First-principles data

PET-OMat-S (machine-learned potential) predicts that YScAl2N4 [P4/mmm] (remark: without LO-TO splitting) has a top zone-centre optical mode of 669 cm^-1. PBEsol gives TiSiC2 [R3m, rhombohedral] (under an applied pressure of 3 GPa) (remark: without LO-TO splitting) a top zone-centre optical mode of 768 cm^-1. PET-OMat-S (machine-learned potential) predicts that Ti3ZrS8 [R-3m, rhombohedral] (remark: without LO-TO splitting) has a top zone-centre optical mode of 358 cm^-1. PBEsol gives Ga2In2As3Sb [P3m1, trigonal] (uniaxial strain ∥ [1-100]: +1.6%) (remark: without LO-TO splitting) a top zone-centre optical mode of 244 cm^-1. r2SCAN predicts that Zn4Cu6VTa [I4/mmm, tetragonal] (remark: without LO-TO splitting) has a top zone-centre optical mode of 280 cm^-1. HSE06 predicts that InB3As4 [P-4m2, tetragonal] (remark: without LO-TO splitting) has a top zone-centre optical mode of 682 cm^-1. MACE-MPA-0 (machine-learned potential) predicts that PdNb6Ta [Pm-3, cubic] (remark: without LO-TO splitting) has a top zone-centre optical mode of 213 cm^-1. HSE12 predicts that Ni4PdMo [F-43m, cubic] (remark: without LO-TO splitting) has a top zone-centre optical mode of 440 cm^-1. r2SCAN gives SnTaSe2 [P-6m2, hexagonal] (remark: without LO-TO splitting) a top zone-centre optical mode of 278 cm^-1. HSE06 predicts that PdNb5 [Cmmm, orthorhombic] (remark: without LO-TO splitting) has a top zone-centre optical mode of 239 cm^-1. PBEsol predicts that In2MgCa [Fm-3m, cubic] (remark: without LO-TO splitting) has a top zone-centre optical mode of 183 cm^-1. PET-OMAD-S (machine-learned potential) predicts that Al3Au2 [P-3m1, trigonal] (remark: without LO-TO splitting) has a top zone-centre optical mode of 270 cm^-1. HSE06 predicts that rhombohedral BiFeO3 [R3c] (+2% biaxial strain in the (10-10) plane, other dimensions held) (remark: without LO-TO splitting) has a top zone-centre optical mode of 662 cm^-1. As measured, unstrained BiFeO3 (R3c) has a highest zone-centre phonon of 598.84 cm⁻¹ (E mode, highest Raman-active mode). CAM-B3LYP+SOC gives AgLiBeGeS4 [I-4, tetragonal] (remark: without LO-TO splitting) a top zone-centre optical mode of 552 cm^-1. PBEsol predicts that Ta2V2WMn [P4mm] (remark: without LO-TO splitting) has a top zone-centre optical mode of 312 cm^-1. r2SCAN predicts that LaSeO3H [P21/m, monoclinic] (remark: without LO-TO splitting) has a top zone-centre optical mode of 1120 cm^-1. PBEsol predicts that Mo4Cr [R-3m, rhombohedral] (remark: without LO-TO splitting) has a top zone-centre optical mode of 252 cm^-1. optB86b-vdW gives PdPt3 [Pm-3m, cubic] (remark: without LO-TO splitting) a top zone-centre optical mode of 205 cm^-1. HSE06 predicts that K2GaH5 [P4/mmm] (remark: without LO-TO splitting) has a top zone-centre optical mode of 1476 cm^-1. PBEsol predicts that NiScSi [P-62m, hexagonal] (remark: without LO-TO splitting) has a top zone-centre optical mode of 352 cm^-1. B3LYP gives GaNaAs [C2/m, monoclinic] ((001) biaxial strain, ε = -1%) (remark: without LO-TO splitting) a top zone-centre optical mode of 263 cm^-1. HSE06+D3 predicts that CdPbBr2I2 [C2/m, monoclinic] (remark: without LO-TO splitting) has a top zone-centre optical mode of 134 cm^-1. LDA predicts that MgAg2SiS4 [I-42m] (at 1 GPa) (remark: without LO-TO splitting) has a top zone-centre optical mode of 509 cm^-1. PBEsol+D4 gives CsKH2 [R3m] (remark: without LO-TO splitting) a top zone-centre optical mode of 766 cm^-1.